First-principles data

Crystal  Symmetry  Theory  Remark  Result
MnTe  I-4m2  PBEsol  -  magnetic moment 0.00 Bohr magnetons per atom
Ru3Al5  Pmm2  PET-MAD-S 1.6 (machine-learned potential)  without LO-TO splitting  highest phonon wavenumber at q = 0 (without LO–TO splitting) 416 1/cm
MgZnTe2  Pmn21  rSCAN  -  formation energy from the elements -0.79 eV per atom
ReVB₂ (rhenium vanadium boride)  Amm2  PBEsol  -  V/N 9.3 Å^3/atom